Calculated properties

Task: estimate the rev-vdW-DF2 result for an ordered monolayer of the phosphonic acid C2H7O3P (R-PO(OH)2 → RPO3H* + ½ H2, R = ethyl) on (110) face of bare tantalum (molecules packed at 4.35 per nm², 1 to a cell).
Answer: ⟨N_bonds⟩ (molecule–surface) 2 per molecule and average O(molecule)–Ta(surface) bond distance 2.13 Å

Q: What does r2SCAN molecular dynamics give for the recoil ejection of Ta from the surface of bare cubic TaN(100) (0.77 nm² slab at 0 K, Ta launched at 9.477 eV along the outward normal from 0.35 Å below the top atom, 5 bonds to substrate N, single run)?
A: The out-of-plane kinetic energy of the tantalum atom at 204.48 fs is 0.67 eV and the out-of-plane kinetic energy of the tantalum atom at 269.04 fs is 0.46 eV.

Q: What does finite-field PBEsol give for those unreacted O-H bonds that were held in place (5 per cell) around the step O-H* + Ir(EtCp)(cod) → O-Ir(cod)* + EtCpH (cod = 1,5-cyclooctadiene) on α-cristobalite SiO2(101) with 4.9 single silanols per nm² (1.6 nm² cell) (remark: not checked against measurements; another conformer than in r2SCAN+rVV10; each bond is taken as a local mode)?
A: The total IR absorption intensity of these bonds' stretches in the step's initial state (E-field along the surface normal) is 35 km/mol.

Task: estimate the PBEsol on HSE06 geometries result for a Zr–Y defect pair (Zr_Al–Y_Al) in α-aluminum(III) oxide in R-3c (charge 0, spin 1/2, about C3 symmetry, nucleus: Al with 6 O at 1.84 to 2.01 Å, 3.52 Å from the atom with the most spin, mean of 3 alike) (remark: the isotropic part lacks core polarization).
Answer: isotropic component of the aluminum-27 hyperfine interaction 3.29 MHz and axial part b of the aluminum-27 hyperfine interaction (A∥ = A_iso + 2b) 0.55 MHz

Q: What does r2SCAN meta-GGA give for an O atom (bonded to 3 In; 3.14 Å from the defect) at an O vacancy (charge +2; the missing O was bonded to 2 In and 2 Zn; nearest metals In at 2.1 Å, In at 2.2 Å, Zn at 2.4 Å, Zn at 2.7 Å and Zn at 3.3 Å) in amorphous In-Zn oxide (In:Zn = 1:1) (remark: such values missed their lab check; a learned potential made the glass; the sign means little, as η is near 1)?
A: The nuclear quadrupole coupling constant C_Q of ¹⁷O is 3.47 MHz and the asymmetry parameter of the nuclear quadrupole interaction is 0.92.

Task: estimate the optB88-vdW//rev-vdW-DF2 result for the NH3* → NH2* + H* step on Mo(110) with a PhCH3 precoverage of 1.1 nm⁻² (supercell area of 1.75 nm²) (remark: the same calculation in rev-vdW-DF2 missed its lab check on clean surfaces' barriers; any barrier to entering the layer is left out).
Answer: apparent activation energy relative to the gas-phase reactant -0.22 eV

Q: What does r2SCAN with a full core hole give for an O atom (neighbours Ga at 1.81 Å (which has 4 O), Zn at 1.92 Å (4 O), Zn at 1.97 Å (4 O); 2.63 Å from the defect) at an O vacancy (charge +2; the missing O was bonded to 2 Ga and 2 Zn; nearest metals Ga at 2.0 Å, Zn at 2.4 Å, Ga at 2.8 Å, Zn at 2.9 Å and Zn at 3.3 Å) in amorphous 1:4:1 indium-gallium-zinc oxide (remark: such values missed their lab check; a learned potential made the glass)?
A: The defect-induced shift of the same atom's O K-edge onset is -0.03 eV and the shift in the center of gravity of the O K-edge absorption relative to the same atom without the defect is -0.05 eV.

Q: What does r2SCAN meta-GGA give for a H–C defect pair (H_i–C_O) in β-gallium sesquioxide (O site with Ga coordination number 3 and average bond distance 1.91 Å, supercell moment 1 μB for charge 0, 0 μB for charge -1) (remark: one charge is never the lowest (negative U); the host also self-traps holes; such energies were too low in their lab check)?
A: The vertical transition energy for radiative hole capture, initial charge state -1 is 0.74 eV and the vertical photoionization energy for hole emission from charge state 0 is 2.76 eV.

Task: estimate the HSE06 hybrid DFT result for near-interfacial V_O in an amorphous Al2O3/SiO2 bilayer, both layers amorphous (5.2 Å deep in a-Al2O3, measured from interface 1) (remark: one site in one model; a nearby site is lower; a lower state of another sort isn't counted; includes a wider rearrangement of the stack; a lower structure may be missing; this method missed its lab check).
Answer: +2/0 trap level above the valence band edge of amorphous Al2O3 4.27 eV

Task: estimate the rev-vdW-DF2 result for an ordered monolayer of the phosphonic acid C10H6F17O3P (R-PO(OH)2 → RPO3* + H2, R = 1H,1H,2H,2H-perfluorodecyl) on bare Co(0001) (remark: this kind of calculation missed its lab check).
Answer: grafting density giving the lowest per-molecule energy (of 2.72, 3.17 and 3.81) 3.81 molecules/nm²

Task: estimate the harmonic transition-state theory on RPBE//rev-vdW-DF2 result for Ir(acac)3* -> Ir(acac)2* + acac* on Ir(111), NH precoverage 3.7 per nm² (1.61 nm² cell, acac: acetylacetonate) (remark: the layer has a lower arrangement that the search missed; the search may have missed a lower arrangement of the layer; may be too fast, as any rise to the separated fragments isn't counted; the reactant is unbound in this method, so this means little).
Answer: 200 °C forward rate constant, log10(k/s⁻¹) -5.7, 300 °C forward rate constant, log10(k/s⁻¹) -2.3 and 400 °C forward rate constant, log10(k/s⁻¹) 0.1

Task: estimate the r2SCAN+rVV10 result for interstitial H in 2H-MoTe2 in P63/mmc.
Answer: number of unpaired electrons in the +1 charge state 0.0, number of unpaired electrons in the 0 charge state 1 and μ_H in the PAW sphere at defect charge state q = 0 0.00 μB

Q: What does PBEsol on HSE06 geometries give for an Au substitutional on Hf in hafnium zirconate (HfZrO4) in Pc (polar orthorhombic phase, Hf and Zr in alternate (001) planes, charge 0, spin 1/2, about C1 symmetry, nucleus: Au with 5 O at 2.00 to 2.20 Å, part of the defect, 2.2 Å from the atom with the most spin)?
A: The site spin magnetisation (Voronoi-cell integration) is 0.329 electrons.

Q: What does RPBE//rev-vdW-DF2 give for the reaction H2* + I* → HI* + H* on Al/Cu-terminated η2-CuAl(001) (axes b < c < a)?
A: The activation energy Ea (reference: reactants adsorbed separately) is 1.47 eV.

Q: What does RPBE give for zinc monosulfide (ZnS) in P63mc (wurtzite, (0001)[1-100] shear, all other stress components relaxed)?
A: The shear component of the Cauchy stress at an imposed shear strain of 21% is 4.74 GPa, the shear component of the Cauchy stress at an imposed shear strain of 24.5% is 5.17 GPa, the shear component of the Cauchy stress at an imposed shear strain of 28% is 5.45 GPa, the shear component of the Cauchy stress at an imposed shear strain of 29.9% is 5.50 GPa, the shear component of the Cauchy stress at an imposed shear strain of 31.5% is 5.47 GPa and the shear component of the Cauchy stress at an imposed shear strain of 32.4% is 5.41 GPa.

Q: What does rev-vdW-DF2 give for subsurface interstitial H under the Si-terminated ZrSi2(021) surface (axes c < a < b, the most weakly bound atom of an adsorbed layer of 9.8 H atoms/nm² (6 per cell), with the others left on the surface, most stable site 2.58 to 5.16 Å deep) (remark: this method missed its lab check on pure metals)?
A: The energy relative to adsorbed H is 1.00 eV.